HSEsol gives a pair made of Mg on the Ga site and the As vacancy in zinc-blende GaAs (F-43m, #216) (lowest-energy configuration for each charge state) (remark: the spin is unsure) a minimum eigenvalue of the elastic dipole tensor P(q = -2), electron chemical potential at the VBM (positive for a defect that expands the host) of -16.2 eV, an intermediate principal value of the elastic dipole tensor (positive = expansive) for charge state -2, Fermi level at the VBM of -12.9 eV and a largest eigenvalue of the defect force-dipole tensor at charge -2, with the Fermi level at the valence band edge (positive when the defect expands the lattice) of -0.7 eV.
HSEsol gives Mg on Al's site next to Y on Al's site in wurtzite AlN (P63mc) (in its lowest form at each charge) (remark: not checked against measurements) a minimum eigenvalue of the elastic dipole tensor P(q = +1), electron chemical potential at the VBM (positive for a defect that expands the host) of 19.8 eV, an intermediate principal value of the elastic dipole tensor (positive = expansive) for charge state +1, Fermi level at the VBM of 21.7 eV and a largest eigenvalue of the defect force-dipole tensor at charge +1, with the Fermi level at the valence band edge (positive when the defect expands the lattice) of 24.3 eV.
DD-r²SCAN predicts that a pair made of Ge on the Al site and N on the O site in corundum (Al2O3) (lowest-energy configuration for each charge state) (remark: the pair may not be bound; not checked against measurements) has a minimum eigenvalue of the elastic dipole tensor P(q = -2), electron chemical potential at the VBM (positive for a defect that expands the host) of 8.7 eV, an intermediate principal value of the elastic dipole tensor (positive = expansive) for charge state -2, Fermi level at the VBM of 36.4 eV and a largest eigenvalue of the defect force-dipole tensor at charge -2, with the Fermi level at the valence band edge (positive when the defect expands the lattice) of 40.3 eV.
DD-r²SCAN predicts that a pair made of B on the C site and Ga on the Si site in 4H-SiC (lowest-energy configuration for each charge state) (remark: the pair may not be bound; not checked against measurements) has a minimum eigenvalue of the elastic dipole tensor P(q = -2), electron chemical potential at the VBM (positive for a defect that expands the host) of 11.1 eV, an intermediate principal value of the elastic dipole tensor (positive = expansive) for charge state -2, Fermi level at the VBM of 11.9 eV and a largest eigenvalue of the defect force-dipole tensor at charge -2, with the Fermi level at the valence band edge (positive when the defect expands the lattice) of 19.9 eV.
DD-r²SCAN gives Al on Hf's site next to Ta on Hf's site in HfO2 (Pca21) (in its lowest form at each charge) (remark: the supercell may bias an open shell's anisotropy; not checked against measurements) a minimum eigenvalue of the elastic dipole tensor P(q = +1), electron chemical potential at the VBM (positive for a defect that expands the host) of -13.7 eV, an intermediate principal value of the elastic dipole tensor (positive = expansive) for charge state +1, Fermi level at the VBM of -10.1 eV and a largest eigenvalue of the defect force-dipole tensor at charge +1, with the Fermi level at the valence band edge (positive when the defect expands the lattice) of -3.0 eV.
HSEsol predicts that Mg on Si's site next to Sn on Si's site in alpha-quartz SiO2 (P3221) (in its lowest form at each charge) (remark: not checked against measurements) has a minimum eigenvalue of the elastic dipole tensor P(q = -2), electron chemical potential at the VBM (positive for a defect that expands the host) of -0.7 eV, an intermediate principal value of the elastic dipole tensor (positive = expansive) for charge state -2, Fermi level at the VBM of 4.8 eV and a largest eigenvalue of the defect force-dipole tensor at charge -2, with the Fermi level at the valence band edge (positive when the defect expands the lattice) of 10.4 eV.
DD-r²SCAN predicts that a pair made of Al on the Si site and an O-on-N antisite in sinoite (Si2N2O) (lowest-energy configuration for each charge state) (remark: the supercell may bias an open shell's anisotropy; not checked against measurements) has a minimum eigenvalue of the elastic dipole tensor P(q = +1), electron chemical potential at the VBM (positive for a defect that expands the host) of -1.4 eV, an intermediate principal value of the elastic dipole tensor (positive = expansive) for charge state +1, Fermi level at the VBM of 0.7 eV and a largest eigenvalue of the defect force-dipole tensor at charge +1, with the Fermi level at the valence band edge (positive when the defect expands the lattice) of 4.0 eV.
HSE06 predicts that Os on the Ga site in wurtzite GaN (P63mc, #186) (lowest-energy configuration for each charge state) (remark: not checked against measurements) has a minimum principal component of the elastic dipole tensor for q = 0 (positive = expansive) of 1.3 eV, an intermediate eigenvalue of the elastic dipole tensor in charge state 0 (positive for lattice expansion) of 3.7 eV and a P1 in the 0 charge state (elastic dipole principal values ordered P1 ≥ P2 ≥ P3, positive for dilatation of the crystal) of 9.3 eV.
r²SCAN gives a pair made of Ca on the Zr site and F on the O site in monoclinic ZrO2 (lowest-energy configuration for each charge state) (remark: not checked against measurements) a minimum eigenvalue of the elastic dipole tensor P(q = -1), electron chemical potential at the VBM (positive for a defect that expands the host) of 5.7 eV, an intermediate principal value of the elastic dipole tensor (positive = expansive) for charge state -1, Fermi level at the VBM of 7.3 eV and a largest eigenvalue of the defect force-dipole tensor at charge -1, with the Fermi level at the valence band edge (positive when the defect expands the lattice) of 13.4 eV.
DD-r²SCAN predicts that Se on Si's site next to interstitial H in diamond cubic Si (Fd-3m) (in its lowest form at each charge) has a minimum eigenvalue of the elastic dipole tensor P(q = +1), electron chemical potential at the VBM (positive for a defect that expands the host) of 4.1 eV, an intermediate principal value of the elastic dipole tensor (positive = expansive) for charge state +1, Fermi level at the VBM of 4.1 eV and a largest eigenvalue of the defect force-dipole tensor at charge +1, with the Fermi level at the valence band edge (positive when the defect expands the lattice) of 9.2 eV.
r²SCAN predicts that a pair made of a substitutional Ga dopant and a substitutional Sb dopant in alpha-Ge (lowest-energy configuration for each charge state) has a minimum principal component of the elastic dipole tensor for q = 0 (positive = expansive) of 5.1 eV, an intermediate eigenvalue of the elastic dipole tensor in charge state 0 (positive for lattice expansion) of 5.4 eV and a P1 in the 0 charge state (elastic dipole principal values ordered P1 ≥ P2 ≥ P3, positive for dilatation of the crystal) of 5.4 eV.
DD-r²SCAN gives a pair made of Al on the Si site and C on the N site in beta-Si3N4 (lowest-energy configuration for each charge state) (remark: the pair may not be bound; the supercell may bias an open shell's anisotropy; not checked against measurements) a minimum eigenvalue of the elastic dipole tensor P(q = -1), electron chemical potential at the VBM (positive for a defect that expands the host) of 11.3 eV, an intermediate principal value of the elastic dipole tensor (positive = expansive) for charge state -1, Fermi level at the VBM of 13.3 eV and a largest eigenvalue of the defect force-dipole tensor at charge -1, with the Fermi level at the valence band edge (positive when the defect expands the lattice) of 18.0 eV.